ordered Rb0.5K0.5N2 in C2/m, (010) surface, 4.4 Å slab by SOGGA → average DOS within approximately ±0.2 eV of the Fermi level 0.833 states/eV per atom
La2FeAlO6 in C2/m, germanium atom occupying an aluminum lattice site (Ge(Al)), 1 out of 4 by PBEsol (remark: not the ground state) → net spin magnetic moment per cell 19 Bohr magnetons, maximum local spin moment 3.768 Bohr magnetons